formula	space group	theory	result
(C3AsN3F8)3(C3AsN3IF7)	P1	rev-vdW-DF2	mass per unit volume 2.60 g cm⁻³; energy relative to competing phases 151 meV atom⁻¹
CaCdTe2	R-3m	r2SCAN+rVV10	mass per unit volume 4.09 g cm⁻³; energy relative to competing phases 314 meV atom⁻¹; E_coh per atom 3.05 eV per atom